First-principles data

HSE06 run on rh-In2O3, wavelength: 320 finished: real part of the complex refractive index at 320 nm from HSE06 bands = 2.19, HSE06 birefringence at 320 nm = 0.081